According to HSE06, PdCaSeO6 (P312) has an atomic volume of 12.0 Å^3/atom.
At the PBEsol level, Bi3Pt4SbSe4 (Cm) shows an atomic volume of 23.0 Å^3/atom.
At the SevenNet-l3i5 (machine-learned potential) level, In2GaPBi2 (F222) shows an atomic volume of 33.1 Å^3/atom.
At the r2SCAN level, Sn4In4AuAg3 (P-43m) shows an atomic volume of 24.7 Å^3/atom.
At the r2SCAN level, Al8NbTi3 (Cm) shows an atomic volume of 15.8 Å^3/atom.
At the SevenNet-l3i5 (machine-learned potential) level, Co2Zr2TiHfSi4 (C222) shows an atomic volume of 16.0 Å^3/atom.
According to r2SCAN, ZnGa2S2Te2 (P1) has an atomic volume of 25.7 Å^3/atom.
At the HSE06 level, NbTaY2O8 (C2) shows an atomic volume of 12.2 Å^3/atom.
At the r2SCAN level, AlY6Te2 (P-62m) shows an atomic volume of 28.3 Å^3/atom.
According to r2SCAN, K2HgSeTe (P21/m) has an atomic volume of 37.8 Å^3/atom.
According to PBEsol, OsRuTe4 (P2/m) has an atomic volume of 22.6 Å^3/atom.
At the PBEsol level, WSrBa2O6 (C2/m) shows an atomic volume of 15.5 Å^3/atom.
According to PBEsol, Zn6Au8Pd (R-3) has an atomic volume of 16.7 Å^3/atom.
According to PET-MAD-S 1.6 (machine-learned potential), NbTa3N5 (Cm) has an atomic volume of 11.2 Å^3/atom.
According to EAM (force field), Pd2Co3Fe (P-3m1) has an atomic volume of 12.7 Å^3/atom.
At the PBEsol level, Zn3Ni2Sr (P6/mmm) shows an atomic volume of 16.0 Å^3/atom.